DFT results

Compound, Space group, Case, Method, Remark, top zone-centre optical mode [cm-1]
WMoSe2Te2, P3m1, +2.25% biaxial strain in the (0001) plane, rVV10, without LO-TO splitting, 308